With scalar-relativistic PBE0, we obtain for a neutral Li atom interacting with a neutral Y atom in vacuum (lowest electronic state found, relative to the separate atoms) (remark: not checked against measurements) an interaction energy (1.4 Å apart) of 6.753 eV, an interaction energy (1.5 Å apart) of 4.688 eV, an interaction energy (1.6 Å apart) of 3.307 eV, an interaction energy (1.8 Å apart) of 1.656 eV, an interaction energy (2 Å apart) of 0.708 eV and an interaction energy (2.2 Å apart) of 0.122 eV.
Calculations on Pca21-phase ZrO2 doped with 6.25% La and 6.25% Ga (cation-site basis) and containing 3.12% compensating O vacancies (O-site basis) (stress-free, one quasi-random Zr28La2Ga2O62 cell, single domain, axis 1 the long one and 3 along the polarization as counted from fluorite) with r²SCAN (remark: not checked against measurements; the polar phase is strongly distorted) yield an elastic constant C44 of 51 GPa, an elastic constant C55 of 38 GPa and an elastic constant C66 of 63 GPa.
With optB88-vdW//rev-vdW-DF2, we obtain for SiH3N(CH3)2* dissociation to N(CH3)2* + SiH3* over the Ru/Si-terminated CsCl-type RuSi(110) slab (remark: not checked against measurements) a reaction energy (each species adsorbed separately) of 0.55 eV.
With r²SCAN, we obtain for an O atom (neighbours Ga at 1.78 Å (which has 3 O), Zn at 1.94 Å (5 O), Zn at 2.05 Å (6 O); 2.83 Å from the defect) at an O vacancy (charge +1; the missing O was bonded to 1 In, 1 Ga and 2 Zn; nearest metals Ga at 1.9 Å, Zn at 2.2 Å, Zn at 2.3 Å, In at 2.5 Å and Zn at 3.3 Å) in amorphous InGaZnO4 (remark: a learned potential made the glass; it may ionize in a larger cell; this form is never the stable one in HSE06) a net s spin on the atom (in its PAW sphere) of 0.005 electrons and a net p spin on the atom (in its PAW sphere) of 0.046 electrons.
With RPBE//rev-vdW-DF2, we obtain for the reaction Al(CH3)3Cl* → Al(CH3)2Cl* + CH3* on Rh(211) (remark: a pose with a barely broken bond is lower; the top lies below the separated reactants or products) an activation barrier from the adsorbed reactant of -0.05 eV.
With harmonic transition-state theory on rev-vdW-DF2, we obtain for the reaction Ni(Cp)* → Ni* + (Cp)* on Al/Ni-terminated NiAl(110) precovered with 12.8 Al per nm² (0.94 nm² cell) (remark: this method missed its lab check on clean surfaces' barriers; the surface itself rearranges; the barrier may be too high, as the path starts above the reactants' lowest state; the saddle is mainly another motion than the bond's breaking) a log10 of the backward rate constant in s⁻¹ (300 °C, per site at unit coverages) of 2.7.
With RPBE-D3//r2SCAN+rVV10, we obtain for GeH2 adsorbed on hydroxylated α-Al2O3(0001), with 15.3 bridging OH per nm² (coverage 0.73 per nm², intact) (remark: not checked against measurements) an adsorption energy (negative if bound) of -1.44 eV.
Calculations on tungsten at the (10-13)[1-210] symmetric tilt grain boundary in hcp ruthenium (one solute atom per 0.67 nm²) with GGA-PBEsol (remark: only its sign in r2SCAN was checked against measurements) yield a Rice-Wang change in the work of separation per solute atom (negative if embrittling) (solute at its most stable site on either fracture surface) of 0.05 eV.